Be2HCl3 (space group C2) | r²SCAN+rVV10 | formation energy -1.26 eV/atom